Computed values

Task: estimate the LAK with a full core hole on r2SCAN geometries result for an O atom (of a hydroxyl; neighbours Ga at 1.98 Å (which has 5 O), In at 2.20 Å (6 O), Zn at 2.30 Å (5 O); H at 0.969 Å; 0.97 Å from the defect) at interstitial H (charge +1; as a hydroxyl; nearest metals Zn at 2.5 Å, Ga at 2.5 Å, In at 2.6 Å, Zn at 2.6 Å and In at 2.9 Å) in InGaZnO₄ in the amorphous state (remark: such values missed their lab check; a learned potential made the glass; includes a lasting rearrangement of the glass).
Answer: change in oxygen K-edge X-ray absorption onset energy from that of the same atom without the defect 1.64 eV and O K-edge NEXAFS centroid shift referenced to the same atom without the defect 0.98 eV